| compound | symmetry | system | method | result |
|---|---|---|---|---|
| Cu2In2S3Te | C2, monoclinic | interstitial Mg | the study of a defect (r2SCAN, against HSE06's band edges) | formation energy of the defect with the Fermi level at mid-gap, under growth conditions that favour it 2.17 eV; formation energy of the interstitial with the Fermi level at midgap, referenced to the pure element -0.13 eV |
| LaNb7O12 | P21/c, monoclinic | interstitial Co | the study of a defect (r2SCAN, against HSE06's band edges) | formation energy of the defect with the Fermi level at mid-gap, under growth conditions that favour it 1.71 eV; formation energy of the interstitial with the Fermi level at midgap, referenced to the pure element 1.71 eV |
| Ba6Ge2O | P21/c, monoclinic | interstitial Cl | the study of a defect (r2SCAN, against HSE06's band edges) | formation energy of the defect with the Fermi level at mid-gap, under growth conditions that favour it 0.09 eV; formation energy of the interstitial with the Fermi level at midgap, referenced to the pure element -4.44 eV |
| Na3Ca3AlP4 | P63mc | Fe on Al's site | the study of a defect (r2SCAN, against HSE06's band edges) | formation energy of the defect with the Fermi level at mid-gap, under growth conditions that favour it 0.09 eV |
| Mg2N3P | Cmc21, orthorhombic | Ge at the P position | the study of a defect (r2SCAN, against HSE06's band edges, with one trapped carrier's self-interaction removed) | formation energy of the defect with the Fermi level at mid-gap, under growth conditions that favour it 0.24 eV |
| Ag2S3 | Fdd2 | Bi on S's site | the study of a defect (r2SCAN+rVV10, against HSE06's band edges) | formation energy of the defect with the Fermi level at mid-gap, under growth conditions that favour it 0.37 eV |
| Ca2AgTaO6 | P21/m | Na on Ca's site | the study of a defect (r2SCAN, against HSE06's band edges) | formation energy of the defect with the Fermi level at mid-gap, under growth conditions that favour it 0.76 eV |
| LaP7 | P21/c, monoclinic | Sr at the La position | the study of a defect (r2SCAN, against HSE06's band edges) | formation energy of the defect with the Fermi level at mid-gap, under growth conditions that favour it 0.55 eV |